Calculated properties

melt-quenched amorphous InGaZnO₄ (quench rate 3 K/ps), Ga atom (bonded to 4 O at 1.82 to 1.88 Å), defect-free, quenched sample 5 by r2SCAN (remark: such values missed their lab check; a learned potential made the glass) → nuclear quadrupole coupling constant C_Q of ⁷¹Ga 12.1 MHz, ηQ 0.77